{"formula": "Mn6CN2", "sg": "P-31m", "case": "at 10 GPa", "xc": "HISS", "magnetic moment [μB/atom]": 2.9}
{"formula": "PbHfS3", "sg": "R-3", "xc": "HSE", "density [g/cm³]": 6.374, "mean distance to the nearest neighbour [Å]": 2.579, "lattice constant a [Å]": 6.662, "lattice constant c [Å]": 19.59, "mean distance from the Pb site to its 6 nearest neighbours [Å]": 2.977, "experiment": "PbHfS3 (orthorhombic, Pnma): density 6.84 g/cm³ (X-ray density)"}
{"formula": "GaBN2", "sg": "Aem2", "xc": "rSCAN", "calculated band gap [eV]": 3.0}
{"formula": "potassium silver gold arsenide (K3Ag2AuAs2)", "sg": "C2/m", "case": "-1.2% biaxial strain in the (001) plane", "xc": "r²SCAN", "hole mass (harmonic mean over directions) [m_e]": 0.435, "energy relative to the unstrained cell [meV/atom]": 1.236, "mean in-plane stress, positive in tension [GPa]": -0.587}
{"formula": "SiGe5O12", "sg": "Cm", "xc": "HSE", "calculated smallest direct gap [eV]": 5.595}
{"formula": "barium antimonide (BaSb3)", "sg": "P2_1/c", "xc": "GGA-PBEsol", "formation energy [eV/atom]": -0.5}
{"formula": "trigonal selenium", "case": "+3% uniaxial strain along [11-20]", "xc": "r²SCAN+D3(BJ)", "remark": "without LO-TO splitting", "highest zone-center phonon [cm-1]": 237, "experiment": "unstrained Se (trigonal selenium, P3121): highest zone-centre phonon 237 cm⁻¹ (single crystal, A1, Raman)"}
{"formula": "Ag-Cu compound Ag7Cu3", "sg": "C2/m", "xc": "r²SCAN", "density of states within about 0.2 eV of the Fermi level [states/eV per atom]": 0.259}